DFT results

crystal & space group & functional & shear modulus μ [GPa] & tensile modulus [GPa] \\
\hline
CaCdZn2Te4 & I-42m & r2SCAN+rVV10 & 9 & 26.4 \\
Ca₄ZrN₄ & P1̄, #2 & r2SCAN+rVV10 & 43 & 113 \\
V4C3 & Cmmm & r2SCAN & 168 & 414 \\
antiperovskite Ti₃TlC & - & r2SCAN & 81 & 208 \\
TiMnFe₄ & P3m1, #156 & r2SCAN & 51 & 131 \\
MnFeGa & P6₃/mmc, #194 & r2SCAN & 80 & 204 \\
BaGeN₂ & Cmce, #64 & r2SCAN & 28 & 77 \\
TiNiCu & I4mm, #107 & r2SCAN & 67 & 178 \\
Zr₄Ti₃ & P6̄, #174 & r2SCAN & 49 & 124 \\
Sc₃Al₅O₁₂ & Ia3̄d, #230 & r2SCAN & 112 & 282 \\
Ni₅Zn₃ & Cmmm, #65 & r2SCAN & 68 & 182 \\
Ca2SCl2 & P-3m1 & r2SCAN & 12 & 31 \\
Fe4Ti2O9 & P1 & r2SCAN & 78 & 207 \\
ScIn₃Se₆ & R3, #146 & r2SCAN & 22 & 60 \\
Ba₂Cr₂Ti₄O₁₃ & C2/m, #12 & r2SCAN+U & 75 & 192 \\
As2TeSe2 & Pmn21 & r2SCAN & 6 & 16 \\
Sr₃Ga₂O₆ & I4/mmm, #139 & r2SCAN & 61.3 & 158 \\
Fe₃NiSi & R3m, #160 & r2SCAN & 98 & 255 \\
Li2CaAl2Si2 & R-3m & r2SCAN & 42 & 101 \\
SrMg₅Bi₄ & P3̄m1, #164 & r2SCAN+rVV10 & 20 & 51 \\
Sr₆FeRh₃O₁₂ & R32, #155 & r2SCAN+U & 66 & 169 \\
Zn2SiTe4 & I-4 & r2SCAN+rVV10 & 24 & 59 \\
η-Mo₃Co₃C & - & r2SCAN & 102 & 268 \\
gold(III) phosphate & C2/c, #15 & r2SCAN & 19 & 47 \\
Nb₂Cr₂C₃ & C2/m, #12 & r2SCAN & 152 & 374 \\
CoNi₄Be & P4/mmm, #123 & r2SCAN & 106 & 272 \\
Li₄B₂O₅ & Pca2₁, #29 & r2SCAN+rVV10 & 14 & 37 \\
Ba4FeNbO8 & P21/c & r2SCAN+U & 37 & 95 \\
Ruddlesden-Popper Sr₃Fe₂O₇ & - & r2SCAN & 81 & 204 \\
α-arsenic telluride & C2/m, #12 & r2SCAN+D4 & 17 & 41 \\
α-strontium phosphate & R3̄m, #166 & r2SCAN & 49 & 127 \\
C54 RuAl₂ & - & r2SCAN & 115 & 286 \\